Computed values

formula & symmetry & system & functional & remark & result \\
\hline
BOH* on W(110) & - & - & rev-vdW-DF2 & this method missed its lab check & formation energy (against BH3(g), H2O(g) and H2(g)) -2.61 eV \\
cubic BN & - & sodium at an interstitial site & r²SCAN with HSE06 band edges & the carriers may be the host's own; a lower state may be missing; the host's gap may be too narrow & transition level above valence band (+1/0) 4.77 eV; transition level below conduction band (+1/0) 1.02 eV \\
niobium substituting for tungsten next to one hydrogen adatom in free-standing monolayer 2H-WS$_{2}$ & - & - & r²SCAN+rVV10+SOC & the same atoms are lower as another defect; such values missed their lab check & transition level above valence band (0/-1) 1.87 eV; transition level below conduction band (0/-1) -0.16 eV; transition level relative to the vacuum level (0/-1) -3.86 eV \\
wurtzite Al$_{0.75}$Sc$_{0.25}$N alloyed with B at 8.33% of the cation sites & - & (0001) film at -2% biaxial strain, one quasi-random Al32Sc12B4N48 cell, uniform polarization reversal through the layered hexagonal structure & HSE06 on r²SCAN+rVV10 geometries & not checked against measurements & switching barrier 296.2 meV per formula unit \\
C adatom on Si-terminated Mo$_{5}$Si$_{3}$(110) & - & - & RPBE//rev-vdW-DF2 & the same calculation in rev-vdW-DF2 missed its lab check & formation energy (against CH4(g) and H2(g)) 2.44 eV \\
aluminum-doped HfO$_{2}$ in the polar Pca2_1 phase, Al on 12.5% of cation sites with compensating V_O on 3.12% of O sites & - & (111) film at 0% biaxial strain, one quasi-random Hf28Al4O62 cell, single domain, axis 1 the long one and 3 along the polarization as counted from fluorite & DFT (PBEsol) & not checked against measurements; a more distorted form of the stress-free polar phase is lower & elastic constant C44 80 GPa; elastic constant C55 48 GPa; elastic constant C66 97 GPa \\
gas-phase dissociative ionization e⁻ + IrCp(PF3) → Ir(PF3)⁺ + Cp + 2 e⁻ & - & - & r²SCAN-D4//ωB97X-D3(BJ) & not checked against measurements; a ground state's spin is unsure & thermochemical threshold energy at 0 K 11.59 eV \\
initially clean, siloxane-terminated α-quartz SiO$_{2}$(0001) surface after adsorption of 0.7 HF molecules per nm² & - & 1.44 nm² cell & r²SCAN+rVV10 & a rebuilt layer, which a real surface needn't reach; from a provisional projection & mean F-Si ICOHP (added F bonded to 1 Si) -9.29 eV; mean F-Si bond order ICOBI (added F bonded to 1 Si) 0.70 \\
water interstitial (H2O or 2 OH) in amorphous In-Ga-Zn oxide of atomic ratio In:Ga:Zn = 3:1:2 & - & at a site beside a void where it rests at charge 0 as two hydroxyls, with O bonded to Zn at 2.05 Å, In at 2.23 Å, In at 2.36 Å, and O bonded to In at 2.07 Å, In at 2.15 Å, Fermi level at the conduction band minimum, against water vapour & DD-PBE0 & a learned potential made the glass; not checked against measurements, and a related check on crystals missed; without dispersion; one site in one model & formation energy (charge 0) -0.60 eV \\
dissociative attachment of a free electron to MoH$_{2}$Cl$_{2}$ (gas phase, products MoHCl$_{2}$⁻ and H) & - & - & B2GP-PLYP-D3(BJ)//ωB97X-D3(BJ) & not checked against measurements & thermochemical threshold energy at 0 K 0.07 eV \\
Si(100)-(2×1), with one Cl on each dimer atom & - & etch step (*Si)2(*SiCl)SiCl + CF2(g) → (*Si)(*SiCl)SiCl-CF2-*Si (CF2 inserting into the Si-Si back bond), 1.18 nm² cell & r²SCAN+rVV10 & - & length of the new Si-C bond in the product (shorter of two) 1.90 Å; length of the new Si-C bond in the product (longer of two) 1.94 Å \\
the gas-phase dissociative ionization e⁻ + MoO2Cl2(NHMe2) → MoO2Cl(NHMe2) + Cl⁺ + 2 e⁻ & - & - & r²SCAN-D4//ωB97X-D3(BJ) & not checked against measurements & thermochemical threshold energy at 0 K 16.63 eV \\
gaseous As(SiH3) & - & name: (silyl)arsenic & ωB97M-V//ωB97X-D3(BJ) & - & change in the cation's energy on relaxing from the neutral's geometry (the cation is rearranged) -0.87 eV; change in the anion's energy on relaxing from the neutral's geometry -0.13 eV \\
monoclinic ZrO$_{2}$ with a (-111) twin boundary & - & - & DFT (PBEsol) & not checked against measurements; may depend on the cell's size & grain boundary energy 0.798 J/m² \\
the aqueous cleavage of the Si-H bond of Si(SiH3)3-H (a cluster model of silicon) by water & - & 3 further explicit waters, in pure water, an alternative to the lowest path found, direct path with no adduct & PBE0-D3(BJ)/SMD//B3LYP-D4 & this method missed its lab check & Gibbs energy barrier at 25 °C (largest rise from the reactants or any minimum reached first) 140.3 kJ/mol \\
GeSi$_{3}$ & P-4m2 & germanium-site molybdenum, an ordered alloy, with the pure elements as reservoirs & rev-vdW-DF2 with HSE06 band edges & not checked against measurements & formation energy with Fermi level in mid gap 3.05 eV; most stable charge with Fermi level in mid gap 0.00 e \\
Ge–Ge oxidation by H$_{2}$O$_{2}$(aq) in the GeH(GeH$_{3}$)(OH)-GeH$_{3}$ cluster model of Ge & - & 3 further explicit waters, etchant at 1 mol/L, multistep oxidation & ωB97M-V/C-PCM//B3LYP-D4 & this method missed its lab check & Gibbs energy of the reactant complex relative to the separated reactants (25 °C) 23.3 kJ/mol; Gibbs energy of the first transition state relative to the separated reactants (Ge-O forms and 2 H transfers, 25 °C) 111.3 kJ/mol; Gibbs energy of the intermediate relative to the separated reactants (adduct, 25 °C) 105.4 kJ/mol; Gibbs energy of the second transition state relative to the separated reactants (Ge-O forms, Ge-Ge breaks and O-O breaks, 25 °C) 153.0 kJ/mol; Gibbs energy of the product complex relative to the separated reactants (25 °C) -353.2 kJ/mol \\
distorted form of the adsorbate-free c-TaN(100) surface & - & surface Ta atom (bonded to 5 N, and to Si of the adsorbate; 0.6 Å below the adsorbate-free surface's top heavy atom) beside reacted SiMe3(NHSiMe3) (split into C3H10NSi (on Ta) and C3H9Si (on Ta)), coverage 0.65 per nm² & PBEsol ΔSCF on r²SCAN+rVV10 geometries & its lab check passed, but had no case like this; the thin slab distorts; the surface is metastable, as it has a lower form; the slab is probably too thin, so it may be 0.4 eV off; its calibration, in a metal, may not carry over; other products may be lower & core-level Ta 4f7/2 binding energy (from the Fermi level, calibrated to one measured line) 23.47 eV \\
bare TiN(100) & - & reaction [C2H3O2]* + Ru(EtCp)(dmpd) → dmpd* + [C2H3O2]Ru(EtCp)* (Ru(EtCp)(dmpd) = (2,4-dimethylpentadienyl)(ethylcyclopentadienyl)ruthenium) at a full inhibitor layer of acetic acid (bound by AcOH → C2H3O2* + ½ H2; 5.6 per nm²), 1.78 nm² cell, gas at 10 Pa & transition-state theory on optB88-vdW//r²SCAN+rVV10 & not checked against measurements; from a constrained structure, not a true saddle; with estimated vibrations & log10 of the reaction probability per collision (250 °C) -53.2 \\
the reaction Mo(NH)(OH)Cl2* → Mo(OH)Cl2* + NH* on Mo/N-terminated β-Mo2N(001) & - & - & rev-vdW-DF2 & this method puts whole depositions too far uphill; the program warned about an electronic state & reaction energy (each species adsorbed separately) 0.42 eV \\
Bi$_{2}$K & Fd-3m & r2SCAN structure & DFT (PBEsol) & without dispersion, so weakly bound layers or chains may lie too far apart & product ρλ of resistivity and mean free path (constant mean free path) 14.7 ×10⁻¹⁶ Ω m² \\
amorphous InGaZnO4 with 6.9 OH per nm² & - & C atom (bonded to 3 H and O) of intact adsorbed MeOH, coverage 0.86 per nm² & r²SCAN ΔSCF on r²SCAN+rVV10 geometries & its lab check passed, but had no case like this; one small patch, and a learned potential made the glass; the surface is metastable, as it has a lower form; at best metastable, as a reacted form is lower & core-level C 1s binding energy (from the vacuum level of the adsorbate-free surface, calibrated to one measured line) 291.74 eV \\
palladium film strained to the in-plane lattice constant of bare TiN(100) & - & - & DFT (PBEsol) & the same calculation in r2SCAN+rVV10 missed its lab check on wetting & energy per atom to add monolayer 1 from the unstrained bulk metal (negative if it wets) 0.75 eV; energy per atom to add monolayer 2 from the unstrained bulk metal -0.10 eV; energy per atom to add monolayer 3 from the unstrained bulk metal 0.14 eV; change in surface energy from the first monolayer, against the bulk metal 1.35 J/m²; binding energy per atom of the first monolayer against free atoms (positive if bound) 3.69 eV \\
Ta(ads) on the CuAl$_{2}$-type Ta$_{2}$Si(211) surface (Si termination) & - & top atoms shifted to the lowest form found in the cut's own cell & RPBE + transition-state theory with r²SCAN vibrations & the same calculation in r2SCAN missed its lab check on pure metals' adatoms; a lower path may exist; this form of the face wouldn't be stable in equilibrium & log10 of the defect's own diffusion coefficient in cm²/s at 300 °C (across [-111]) -19.0; log10 of the surface mass-transport diffusivity δD in cm³/s at 100 °C (across [-111], stoichiometric crystal) -47.5; log10 of the surface mass-transport diffusivity δD in cm³/s at 300 °C (across [-111], stoichiometric crystal) -33.6; log10 of the surface mass-transport diffusivity δD in cm³/s at 400 °C (across [-111], stoichiometric crystal) -29.7 \\